Simulation summary

According to DD-RSH-CAM, cubic NaBaPbNbO₆ [F4̄3m, No. 216] has a calculated smallest direct gap of 4.103 eV.

At the BEEF-vdW level, rhombohedral Ag₃Mn₃VS₈ (silver manganese vanadium sulfide) [R3̄m, No. 166] (under biaxial strain of -0.75% in the (0001) plane) shows a density of states within about 0.4 eV of the Fermi level of 0.544 states/eV per atom, a spin polarisation near the Fermi level of 21.97 % and a largest spin moment on one atom of 3.250 μB.

At the r2SCAN level, rhombohedral intermetallic Ta₄Co₇Ag [R3̄m, No. 166] (-2% uniaxial deformation along [11̄00]) shows a volume of 13.4 Å³/atom.

At the PBEsol level, monoclinic In₂Zr₂Se₃S₃ [Pm, No. 6] (under biaxial strain of +3% in the (001) plane) shows a density of states within about 0.2 eV of the Fermi level of 0.616 states/eV per atom, an energy relative to the unstrained cell of 6.365 meV/atom and a mean in-plane stress, positive in tension of 1.286 GPa.

At the PBEsol level, tetragonal intermetallic Co₄Ga [I4/m, No. 87] (without spin polarization) shows a density of states within about 0.4 eV of the Fermi level of 1.706 states/eV per atom and an energy relative to the ferromagnetic start of 62.92 meV per Co atom.

According to r2SCAN, PtSn4-type IrSn₄ (-1% uniaxial deformation along [001]) (remark: doubtful) has a density of states within about 0.2 eV of the Fermi level of 0.352 states/eV per atom and an energy relative to the unstrained cell of 1.006 meV/atom.

At the r2SCAN level, Fe2OTeCl2 [Pmmn] (at 1 GPa) shows a net magnetic moment of 1.28 μB/atom.

According to r2SCAN, tetragonal YSbO₄ [I4₁/amd, No. 141] has an elastic Debye temperature of 420.4 K.